DFT results

formula	symmetry	method	electron effective mass at 15° from c* [m0]	electron effective mass along b [m0]	me* at 15° from a [m0]
TlC3ON3	C2/c, No. 15	r²SCAN	2.0	4.7	10